compound  symmetry  case  functional  result
Ra2Ge  Pnma, #62  -  DFT-r2SCAN  λ_dip (reflectance) 400 nm; reflectivity at the bottom of the spectral dip 47 %
LuNiAl2  Cmcm, #63  -  DFT-r2SCAN  interband imaginary permittivity ε″ at 0.5 eV 37; interband imaginary permittivity ε″ at 0.75 eV 29; interband imaginary permittivity ε″ at 1 eV 16; interband imaginary permittivity ε″ at 1.25 eV 25; interband imaginary permittivity ε″ at 1.5 eV 36; interband imaginary permittivity ε″ at 2 eV 21
Li3SrVN3  R-3, #148  -  r²SCAN shifted to the HSE06 gap  direct absorption edge (α = 1 μm⁻¹) 3.47 eV; calculated onset energy in excess of the band gap E_g 0.00 eV; direct absorption edge (α = 10 μm⁻¹) 3.56 eV; absorption coefficient at 589 nm from direct transitions 0.00 per μm; ideal solar cell efficiency η (thickness L = 0.5 μm, direct absorption) 1.4 %
Y2Mg3Au4  P-3m1, #164  -  DFT-r2SCAN  Re(ε) at 633 nm -11; imaginary relative permittivity (2nk) at 633 nm 13
LaCu4Sb3  P4/mmm, #123  Sb-121 Mossbauer data  DFT-r2SCAN  site-averaged isomer shift δ_IS (rel. to InSb) 1.41 mm/s
hollandite KRu4O8  -  -  DFT-r2SCAN  magnitude of the Ru quadrupole coupling constant 105 MHz; highest nuclear quadrupole resonance frequency of ruthenium 29.4 MHz
BaNb10SiO19  P63  -  DFT-HSE06  calculated direct band gap 1.21 eV
CuOsCl6  C2/m, #12  -  r²SCAN+rVV10 shifted to the HSE06 gap  refractive index at 589 nm for light polarized at 11° to b 2.09; refractive index n for 589 nm light polarised at 7° to the c axis 2.30; RI at 589 nm (vibration direction 39° from a) 2.47
NbRhIrCu  F-43m, #216  -  DFT-r2SCAN  average volume per atom 14.4 Å³ per atom
LaPd2Al9  I41/amd, #141  -  DFT-r2SCAN  unscreened Drude plasma energy 3.73 eV; lowest principal unscreened plasma frequency 3.09 eV; position of the lowest plasmon resonance 15.27 eV; Q_LSP (−ε′/ε″) at 633 nm 0.44; solar-weighted absorptance of an optically thick sample 30 %; T_lum (film thickness 10 nm) 17 %
Y2RhSn2  C2/m, #12  -  DFT-r2SCAN  DOS(E_F) 0.47 per eV per atom
PtGe4  P4/nbm, #125  -  DFT-r2SCAN  plasma frequency 5.43 eV; v_F,rms 7.06 ×10⁵ m/s; ρλ 12.9 ×10⁻¹⁶ Ω m²; ħω_p,min 5.31 eV; plasma frequency along the direction where it is highest 5.64 eV; figure of merit ρλ along the optimal transport axis 11.7 ×10⁻¹⁶ Ω m²